DFT results

Task: estimate the r2SCAN-L result for LuZr2N3 in I4/mmm, #139.
Answer: DOS within ~0.2 eV of E_F 0.269 states/eV per atom

Task: estimate the HSEsol result for ScZr4Cd in Cmmm, #65 (remark: doubtful: it relaxed to a cell whose proportions differ from the given one's by over 8%).
Answer: DOS within ~0.2 eV of E_F 0.560 states/eV per atom

Task: estimate the mBEEF result for TaIrRhNi in Pmmm, #47.
Answer: DOS within ~0.2 eV of E_F 0.755 states/eV per atom and mean Fermi velocity ⟨v_F⟩ 2.937 10⁵ m/s

Task: estimate the MS-B86bl result for Au2AgZn in P4/mmm, #123.
Answer: DOS within ~0.2 eV of E_F 0.270 states/eV per atom and mean Fermi velocity ⟨v_F⟩ 11.86 10⁵ m/s